Simulation summary

With GGA-PBEsol, we obtain for Sr₃Pt [P6₃22, #182] an elastic constant C44 of 13.59 GPa, a Poisson's ratio (Hill average) of 0.263, a longitudinal speed of sound in a polycrystal of 2.860 km/s, a transverse speed of sound in a polycrystal of 1.623 km/s and an elastic Debye temperature of 156.6 K.
Calculations on Ti₄MnIr [P4/mmm, #123] with MACE-MPA-0 (machine-learned potential) yield an elastic constant C44 of 52.27 GPa, a Poisson's ratio (Hill average) of 0.352, a longitudinal speed of sound in a polycrystal of 5.452 km/s, a transverse speed of sound in a polycrystal of 2.604 km/s and an elastic Debye temperature of 354.3 K.